PBEsol gives Al3BP3As [Pmm2, #25] a compression modulus of 95 GPa.